1. AgIrF$_6$ (silver iridium fluoride) (space group #148): DFT-r2SCAN mean Bader charge on silver atoms 1.00 e, mean Bader charge on iridium atoms 2.44 e, mean Bader charge on fluorine atoms -0.57 e
2. intermetallic PdAu$_2$Ga$_6$ (space group #71): DFT-r2SCAN mean Bader charge on palladium atoms -0.95 e, mean Bader charge on gold atoms -1.13 e, mean Bader charge on gallium atoms 0.54 e
3. intermetallic NiIrSn$_4$ (space group #123): DFT-r2SCAN mean Bader charge on nickel atoms -0.57 e, mean Bader charge on iridium atoms -1.33 e, mean Bader charge on tin atoms 0.48 e
4. orthorhombic lutetium molybdate: DFT-r2SCAN mean Bader charge on lutetium atoms 2.32 e, mean Bader charge on molybdenum atoms 2.78 e, mean Bader charge on oxygen atoms -1.08 e
5. intermetallic NiRh$_4$Ir$_2$Pt$_2$ (space group #12): DFT-r2SCAN mean Bader charge on nickel atoms 0.35 e, mean Bader charge on rhodium atoms 0.07 e, mean Bader charge on iridium atoms -0.04 e, mean Bader charge on platinum atoms -0.27 e
6. BaCu$_2$HfS$_4$ (barium copper hafnium sulfide) (space group #23): DFT-r2SCAN mean Bader charge on barium atoms 1.55 e, mean Bader charge on copper atoms 0.39 e, mean Bader charge on hafnium atoms 2.13 e, mean Bader charge on sulfur atoms -1.12 e
7. La$_2$PdPt$_3$Sb$_4$ (lanthanum palladium platinum antimonide) (space group #115): DFT-r2SCAN mean Bader charge on lanthanum atoms 1.65 e, mean Bader charge on palladium atoms -0.61 e, mean Bader charge on platinum atoms -1.18 e, mean Bader charge on antimony atoms 0.21 e
8. ErOsB$_4$ (erbium osmium boride) (space group #55): DFT-r2SCAN mean Bader charge on erbium atoms 1.75 e, mean Bader charge on osmium atoms -0.08 e, mean Bader charge on boron atoms -0.42 e
9. intermetallic ZrTiZn$_4$ (space group #47): DFT-r2SCAN mean Bader charge on zirconium atoms 1.28 e, mean Bader charge on titanium atoms 1.22 e, mean Bader charge on zinc atoms -0.63 e
10. Na$_4$Pu$_3$SbS$_8$ (space group #166): DFT-r2SCAN mean Bader charge on sodium atoms 0.87 e, mean Bader charge on plutonium atoms 1.81 e, mean Bader charge on antimony atoms 1.30 e, mean Bader charge on sulfur atoms -1.27 e
11. K$_2$CrH$_2$F$_8$ (space group #14): r²SCAN+U mean Bader charge on potassium atoms 0.92 e, mean Bader charge on chromium atoms 2.32 e, mean Bader charge on hydrogen atoms 0.75 e, mean Bader charge on fluorine atoms -0.71 e
12. MnTa$_2$S$_6$ (manganese tantalum sulfide) (space group #12): r²SCAN+rVV10 mean Bader charge on manganese atoms 1.00 e, mean Bader charge on tantalum atoms 2.06 e, mean Bader charge on sulfur atoms -0.85 e
13. C$_6$H$_4$CuN$_6$O$_4$ (space group #12): r²SCAN+rVV10 mean Bader charge on copper atoms 1.18 e, mean Bader charge on carbon atoms 0.50 e, mean Bader charge on oxygen atoms -0.51 e, mean Bader charge on nitrogen atoms -0.45 e, mean Bader charge on hydrogen atoms 0.14 e
14. Li$_2$Cu$_2$HfTe$_4$ (lithium copper hafnium telluride) (space group #12): r²SCAN+rVV10 mean Bader charge on lithium atoms 0.90 e, mean Bader charge on copper atoms 0.05 e, mean Bader charge on hafnium atoms 1.83 e, mean Bader charge on tellurium atoms -0.93 e
15. intermetallic Sc$_3$Hf$_4$Zr (space group #25): DFT-r2SCAN mean Bader charge on scandium atoms 1.00 e, mean Bader charge on hafnium atoms -0.58 e, mean Bader charge on zirconium atoms -0.67 e
16. Rb$_2$AgCl$_2$F$_2$ (space group #139): DFT-r2SCAN mean Bader charge on rubidium atoms 0.88 e, mean Bader charge on silver atoms 1.04 e, mean Bader charge on chlorine atoms -0.65 e, mean Bader charge on fluorine atoms -0.74 e
17. Zn$_2$CoAsO$_6$ (space group #15): r²SCAN+U mean Bader charge on zinc atoms 1.36 e, mean Bader charge on cobalt atoms 1.52 e, mean Bader charge on arsenic atoms 2.85 e, mean Bader charge on oxygen atoms -1.18 e
18. Rb$_2$Cr$_2$NpS$_6$ (rubidium chromium neptunium sulfide) (space group #12): DFT-r2SCAN mean Bader charge on rubidium atoms 0.82 e, mean Bader charge on chromium atoms 1.41 e, mean Bader charge on neptunium atoms 2.01 e, mean Bader charge on sulfur atoms -1.08 e
19. Tl2PaF7 (space group C2/c): DFT-r2SCAN mean Bader charge on thallium atoms 0.92 e, mean Bader charge on protactinium atoms 3.31 e, mean Bader charge on fluorine atoms -0.74 e
20. ScPd$_2$Si (scandium palladium silicide) (space group #62): DFT-r2SCAN mean Bader charge on scandium atoms 1.67 e, mean Bader charge on palladium atoms -0.92 e, mean Bader charge on silicon atoms 0.17 e
21. intermetallic Ca$_2$NiRhGa (space group #44): DFT-r2SCAN mean Bader charge on calcium atoms 1.30 e, mean Bader charge on nickel atoms -0.89 e, mean Bader charge on rhodium atoms -1.44 e, mean Bader charge on gallium atoms -0.28 e
22. Rb$_3$Pt$_2$O$_4$ (rubidium platinum oxide) (space group #63): DFT-r2SCAN mean Bader charge on rubidium atoms 0.84 e, mean Bader charge on platinum atoms 0.82 e, mean Bader charge on oxygen atoms -1.04 e
23. intermetallic Pd$_{12}$Pt$_5$Ag (space group #12): DFT-r2SCAN mean Bader charge on palladium atoms 0.06 e, mean Bader charge on platinum atoms -0.18 e, mean Bader charge on silver atoms 0.18 e
24. K$_2$LiVO$_4$ (potassium lithium vanadium oxide) (space group #12): DFT-r2SCAN mean Bader charge on potassium atoms 0.85 e, mean Bader charge on lithium atoms 0.90 e, mean Bader charge on vanadium atoms 2.21 e, mean Bader charge on oxygen atoms -1.20 e